Formula  Space group  System  Functional  Result
IrSi  Pnma, #62  Rh substitutional on Si  DFT-r2SCAN  partial charge on rhodium from Bader analysis -0.14 e; Rh site moment, m(Rh) 0 μB; V_rel 3.2 Å3; minimum Rh-Si distance 2.53 angstrom; minimum Rh-Ir distance 2.59 angstrom
Ta  Im-3m, #229  Rh diffusing by the vacancy mechanism, occupying the Ta lattice site, associated with a missing Ta atom  DFT-r2SCAN  net atomic charge of Rh from Bader analysis, lowest-energy state -1.59 e; μ(Rh) in the lowest-energy state 0 μB; defect relaxation volume in the ground state -13.2 Å3; closest Rh-Ta contact in the lowest-energy structure 2.81 angstrom